Calculated properties

Calculations on Sn2Pb3Se2Te3 (R3m) (-2.4% uniaxial strain along [1-100], other dimensions held) with LDA yield a calculated band gap of 0.00 eV.
Calculations on GaPdMg (I4mm) with MACE-MPA-0 (machine-learned potential) yield a bulk modulus B0 of 75 GPa.
Calculations on AuRhRu₂Ba₂B₄ (C222) with vdW-DF3-opt2 yield a calculated band gap of 0.00 eV.
Calculations on ordered Mg₀.₇₅Zn₀.₂₅O (P4/mmm) with PBEsol yield a min. optical phonon freq. at Γ (imag. as negative) of 146.2 cm^-1, an average lattice thermal conductivity at 300 K of 19.49 W/mK, a basal-plane (⊥ c) lattice thermal conductivity at T = 300 K of 21.78 W/mK, a phonon thermal conductivity along the c-axis at 300 K of 14.91 W/mK and an isotopically pure lattice thermal conductivity κ_pure at 300 K, averaged over x, y and z of 20.16 W/mK.